DFT results

the gas-phase dissociative ionization e⁻ + InMe2(iPr-amd) → InMe(iPr-amd)⁺ + CH3 + 2 e⁻ (iPr-amd: N,N'-diisopropylacetamidinato) was studied in PBE0-D3(BJ)//ωB97X-D3(BJ) (remark: not checked against measurements), where its thermochemical threshold energy at 0 K equals 7.95 eV.

The point defect Y_Ti in anatase (titanium(IV) oxide) (charge 0, spin 1/2, about C2v symmetry, nucleus: Y with 6 O at 2.12 to 2.33 Å, part of the defect, 2.33 Å from the atom with the most spin) was studied in HSE (remark: a lower, rearranged state exists), where its net spin on the atom (in its Voronoi cell) equals -0.001 electrons, its net s spin on the atom (in its PAW sphere) equals -0.001 electrons, its net p spin on the atom (in its PAW sphere) equals -0.002 electrons and its net d spin on the atom (in its PAW sphere) equals -0.003 electrons.

Within r2SCAN with a full core hole, an O atom (neighbours Zn at 1.87 Å (which has 3 O), Zn at 1.92 Å (4 O), Zn at 1.92 Å (4 O)) in reduced-density amorphous InGaZnO4 (ρ = 5.24 g cm⁻³) (quenched structure 8, no defects, broadening of 1 eV, energy axis shifted so the ZnO peak matches experiment) (remark: not checked against measurements; a learned potential made the glass) is found to have a peak cross-section of the O K-edge absorption (1st of 4 peaks) of 0.94 Mb, a peak cross-section of the O K-edge absorption (2nd of 4 peaks) of 0.63 Mb, a peak cross-section of the O K-edge absorption (3rd of 4 peaks) of 0.63 Mb and a peak cross-section of the O K-edge absorption (4th of 4 peaks) of 0.39 Mb.

F occupying the oxygen site in amorphous 1:4:1 In-Ga-Zn oxide (at an O site with original bond lengths of 1.87 and 2.10 Å (Ga–O) and 2.18 Å (In–O), EF at the CBM, relative to ½F2 and ½O2) was studied in HSE06 (relaxed in HSE06) (remark: a learned potential made the glass; not checked against measurements; one site in one model), where its formation energy (charge +1) equals -1.56 eV.